DFT results

[r2SCAN+rVV10] amorphous SiO2 with 4.1 OH per nm², band of the Si-O stretch of OH bonded to Si (mixed with the motion of the slab's own bonds; the lower in wavenumber of 2 such; 4 modes per cell) at the reacting site before the step O-H* + SiMe3(NMe2) → O-SiMe2(NMe2)* + CH4, 1.5 nm² cell (remark: one small patch, and a learned potential made the glass): average length of the bonds undergoing the stretching vibration = 1.621 Å, bond-parallel Cartesian force constant k∥ between the two bonded atoms = 27.8 eV/Å², share of the assigned vibration in the band = 73 %